Computed values

1. gas-phase reaction Ta(CF3)F4 → Ta(CF3)F3 + F: a collision-limit estimate on ωB97M(2)//PBE0-D3(BJ) (remark: not checked against measurements) log10(k∞,max/s⁻¹) at 200 °C -45.7, log10(k∞,max/s⁻¹) at 300 °C -34.6, log10(k∞,max/s⁻¹) at 400 °C -26.9